With r²SCAN, we obtain for MnNi7 in P4/mmm a density of states within about 0.4 eV of the Fermi level of 1.058 states/eV per atom, a spin polarisation near the Fermi level of -65.08 % and a largest spin moment on one atom of 3.749 μB. With PET-OMat-S (machine-learned potential), we obtain for CoRh7 in Fm-3m, No. 225 (remark: not the ground state) a shear modulus (Hill average) of 135.6 GPa, a Young's modulus (Hill average) of 338.3 GPa, an elastic constant C11 of 351.6 GPa, an elastic constant C12 of 159.3 GPa, an elastic constant C44 of 170.6 GPa and a Poisson's ratio (Hill average) of 0.248. Calculations on AuNiF6 in R-3 with r²SCAN yield a density of states within about 0.4 eV of the Fermi level of 0.342 states/eV per atom, a spin polarisation near the Fermi level of -97.68 % and a largest spin moment on one atom of 1.750 μB. Calculations on Ta2Si3 in C2/m (on the lattice of Ta2Al3) with GGA-PBEsol yield a density of states within about 0.2 eV of the Fermi level of 0.350 states/eV per atom. Calculations on CuAg3S2 in I41/a, No. 88 (+0.8% (001) biaxial strain) with GGA-PBEsol (remark: doubtful) yield an extinction coefficient at 589 nm of 1.335. With r²SCAN, we obtain for IrTaO4 in P2/c a mean distance from the Ir site to its 6 nearest neighbours of 2.049 Å. With HSE, we obtain for NiAs-type NbS in P63/mmc (started as NiAs type) a density of states within about 0.2 eV of the Fermi level of 0.509 states/eV per atom and a mean Fermi velocity of 7.296 10⁵ m/s. With TASK, we obtain for ordered Mg0.25Cd0.75Te in P-4m2, No. 115 a hole mass (harmonic mean over directions) of 0.339 m_e. With rev-vdW-DF2, we obtain for Pb5GeO8 in P-1 (+1% biaxial strain in the (001) plane) an energy relative to the unstrained cell of 1.138 meV/atom and a mean in-plane stress, positive in tension of 1.225 GPa. With EAM (force field), we obtain for FePt3Ni12 in P4/mmm (at 2 GPa) a volume of 11.2 Å³ per atom. Calculations on Pt2Mn in C2/m, No. 12 with r²SCAN yield a formation energy of -0.58 eV per atom. With optB86b-vdW, we obtain for orthorhombic SnTi3 a density of states within about 0.2 eV of the Fermi level of 0.983 states/eV per atom. With r²SCAN, we obtain for PtZr3Hf3Sb2 in P-62m, No. 189 (+1% (11-20) biaxial strain) a density of states within about 0.2 eV of the Fermi level of 0.589 states/eV per atom, an energy relative to the unstrained cell of 2.992 meV/atom and a mean in-plane stress, positive in tension of 2.174 GPa. Calculations on IrCo3 in P3m1, No. 156 with GGA-PBEsol yield a density of 13.21 g/cm³, a mean distance to the nearest neighbour of 2.470 Å, a lattice constant a of 2.584 Å, a lattice constant c of 24.08 Å and a mean distance from the Co site to its 12 nearest neighbours of 2.530 Å. Calculations on SnSiO4 in Cmmm with AM05 yield an electron effective mass of 0.25 electron masses. With r²SCAN, we obtain for In3Sb2As in I4/mmm, No. 139 (uniaxially strained by +0.8% along [110]) a density of states within about 0.2 eV of the Fermi level of 0.549 states/eV per atom, an energy relative to the unstrained cell of 0.566 meV/atom and a uniaxial stress, positive in tension of 0.860 GPa.